Simulation summary

With HSE06-D3(BJ)//r2SCAN+rVV10, we obtain for the etch step (*Si)3Si• + COF2(g) → (*Si)3SiF + COF(g) (the dangling bond taking F from COF2) on H-terminated Si(111) (one H per surface Si atom) (cell area 1.15 nm²) (remark: this method missed its lab check on barriers; a lower path may exist; semilocal DFT tends to lower or remove radicals' barriers) a ΔE‡ relative to the adsorbed reactants of 1.37 eV, a TS energy relative to isolated reactants of 1.18 eV, a reverse activation energy relative to the adsorbed products of 1.69 eV and an effective barrier (largest energy rise from an earlier to a later state along the pathway, including desorption) of 1.37 eV.

Calculations on the reaction O-HfCl3* + glycol → O-HfCl2(OCH2CH2OH)* + HCl (co-reactant's ligand exchange; following O-H* + HfCl4 → O-HfCl3* + HCl; the grafted Hf is bonded to one O and one OH of the surface) on α-cristobalite SiO2(101) with 4.9 single silanols per nm² (1.63 nm² cell) with ωB97M-V//r2SCAN+rVV10 (remark: r2SCAN+rVV10 missed its lab check on barriers; a lower path may exist) yield a forward reaction barrier from the adsorbed state of 0.98 eV, an ETS relative to separated reactants of -0.59 eV, a reverse activation energy from the adsorbed products of 0.12 eV and an overall reaction barrier, maximum energy rise from any state to a subsequent state, including product desorption of 1.24 eV.